Calculated properties

LiCs₂SbBr₆ [P4/mmm, No. 123] was studied in SevenNet-0 (machine-learned potential), where its bulk modulus equals 17 GPa.
BiSi₂NbO₈ [I-4m2, No. 119] was studied in GGA-PBE, where its electron effective mass equals 1.41 electron masses.
NiZn₂H₄ [Cmmm, No. 65] was studied in r2SCAN meta-GGA, where its volume equals 8 Å³ per atom.
A 2D form of BiSb₃S₆ was studied in GGA-PBE, where its electron effective mass equals 0.21 electron masses.